Calculated properties

- Ca₅LaGeSbN₂ [Pmmm, #47], (001) surface plane: r2SCAN γ_surf 0.9 J/m2
- InGaAs₂ [I4̄2d, #122], (116) surface plane: r2SCAN+rVV10 γ_surf 0.9 J/m2